Calculated properties

zinc-blende SiGe in F-43m, Hg on Si's site, an ordered alloy, charge +1, spin 3/2, about Td symmetry, nucleus: Ge with 4 Si at 2.40 Å, 6.08 Å from the atom with the most spin, mean of 12 alike / HSE06 (remark: the ground state is unsure; probably depends on the cell's size; sensitive to the k-mesh; the isotropic part lacks core polarization) / isotropic ⁷³Ge hyperfine constant -1.35 MHz / ⁷³Ge axial hyperfine parameter b (defined by A∥ = a + 2b) -0.74 MHz
β-Si3N4(0001) with 6.0 NH2 and 6.0 NH per nm², band of the symmetric N-H stretch of hydrogen-bonded NH2 bonded to Hf and Si (one mode per cell) at the reacting site after the step N-HfCl3* + N2H4 → N-HfCl2(NHNH2)* + HCl (earlier: HfCl4 binds at N-H and loses Cl as HCl), 1.5 nm² cell / rev-vdW-DF2 (remark: such values missed their lab check in r2SCAN+rVV10; the product may have lower forms) / harmonic vibrational frequency 3221 cm-1
amorphous oxide of Ga and Zn in the atomic ratio 1:2, O atom (bonded to 3 Ga; 3.81 Å from the defect) at interstitial H (charge -1; as a hydroxyl; nearest metals Ga at 2.5 Å, Zn at 2.6 Å, Zn at 2.7 Å, Zn at 2.8 Å and Ga at 2.8 Å) / LAK on r²SCAN geometries (remark: such values missed their lab check; a learned potential made the glass; metals trap two of the electrons, and in HSE06 such forms are almost never as stable as charge +1) / C_Q (e²qQ/h) of ¹⁷O 5.38 MHz
amorphous In-Ga-Zn oxide (In:Ga:Zn = 1:4:1), O atom (neighbours Ga at 1.89 Å (which has 5 O), Zn at 1.96 Å (4 O), In at 2.07 Å (5 O)), defect-free, quenched sample 3, 1 eV broadening, energy scale calibrated to ZnO's measured peak / LAK with a full core hole on r²SCAN geometries (remark: not checked against measurements; a learned potential made the glass) / O K-edge absorption cross section at the 1st of 3 peaks 1.06 Mb / O K-edge XAS peak cross-section (peak 2 of 3) 0.59 Mb / absolute height of the 3rd of 3 oxygen K-edge absorption peaks 0.57 Mb
clean W(110), band of the rock of CH3 bonded to Si and W (the lower in wavenumber of 2 such; 3 modes per cell) at the reacting site after the step SiMe3(NMe2) → SiMe3* + NMe2*, simulation cell of 1.1 nm² / r²SCAN+rVV10 (remark: not checked against measurements; the product may have lower forms) / I_IR per cell (E ⊥ surface) 0.2 km/mol
chlorinated α-Al2O3(0001), with 5.1 terminal Cl and 5.1 bridging OH per nm², N atom (in C6H18N3Zr; bonded to 2 C and Zr; one of 2 alike) of the adsorbed product of the step O-H* + Zr(NMe2)4 → O-Zr(NMe2)3* + HNMe2, coverage 0.73 per nm² / r²SCAN ΔSCF on r²SCAN+rVV10 geometries (remark: not checked against measurements; the product may have lower forms) / nitrogen 1s binding energy minus that of nitrogen bonded to 2 carbon atoms and one zirconium atom in gaseous Zr(NMe2)4 2.07 eV / initial-state N 1s binding-energy shift vs. N bound to 2 C and Zr in Zr(NMe2)4(g) 3.01 eV / ΔBE_FS(N 1s) vs. N bonded to 2 C and Zr in gas-phase Zr(N(CH3)2)4 -0.94 eV
Mo in Im-3m, ordered alloy with V on 1 of 16 Mo sites, neutral Mo15V cell of symmetry Pm-3m, in tension along [100], other stresses relaxed / r²SCAN / transverse strain ε_⊥ orthogonal to [010] and the load under an applied tensile strain of 15% -4.2 % / transverse strain ε_⊥ orthogonal to [010] and the load under an applied tensile strain of 17.5% -5.1 %
gaseous CF3I, name: trifluoroiodomethane / binary-encounter-Bethe (BEB) theory on G0W0 levels//ωB97X-D3(BJ) (remark: not checked against measurements) / total ionisation cross section σ_ion for 100 eV electrons 9.45 Å² / total ionisation cross section σ_ion for 200 eV electrons 7.97 Å² / total ionisation cross section σ_ion for 500 eV electrons 4.97 Å² / total ionisation cross section σ_ion for 1000 eV electrons 3.09 Å²
cubic indium sesquioxide, complex formed by N replacing O and Mo replacing In, charge +2, on the In site with 6 O at 2.13 to 2.23 Å, atom: Mo with 1 N at 1.75 Å and 5 O at 1.90 to 2.35 Å, part of the defect / r²SCAN ΔSCF (remark: such values missed their lab check, which had only other elements) / initial-state component of the Mo 3d XPS chemical shift, referenced to molybdenum substituting for indium in the +3 charge state -1.36 eV
aqueous cleavage of the Si-Si bond of SiH(OSiH3)(SiH3)-SiH3 (a cluster model of silicon's native oxide) by HF with H3O⁺, extra explicit H2O: 3, etchant: 1 mol/L, preassociated, pathway: direct, no adduct / ωB97M-V/C-PCM//B3LYP-D4 (remark: this method missed its lab check; the change with temperature is unreliable) / log10 of the pseudo-first-order Eyring rate constant per bond in s⁻¹ at 80 °C and 1 mol/L preassociated etchant -12.2
amorphous oxide of In and Zn in the atomic ratio 5:1, O atom (bonded to 2 In and 2 Zn; 3.73 Å from the defect) at interstitial H (charge -1; as a hydroxyl; nearest metals Zn at 2.5 Å, In at 2.6 Å, In at 2.9 Å, In at 2.9 Å and In at 3.0 Å) / r²SCAN (remark: not checked against measurements; a learned potential made the glass; it may ionize in a larger cell; metals trap two of the electrons, and in HSE06 such forms are almost never as stable as charge +1; without the cell's charged background, about 0.2 eV higher per unit of positive charge; with the core hole its sign may differ) / initial-state ΔBE(O 1s) vs. the O mean in the defect-free film -0.27 eV / change in the atom's initial-state O 1s binding energy on introducing the defect -0.02 eV
amorphous oxide of In and Ga in the atomic ratio 3:1, In atom (bonded to 6 O; 3.74 Å from the defect) at interstitial H (charge +1; as a hydroxyl; nearest metals Ga at 2.2 Å, In at 2.6 Å, In at 3.0 Å, Ga at 3.1 Å and In at 3.2 Å) / HSE06 on r²SCAN geometries (remark: such values missed their lab check, which had only other elements; a learned potential made the glass) / indium-115 quadrupolar coupling C_Q 222 MHz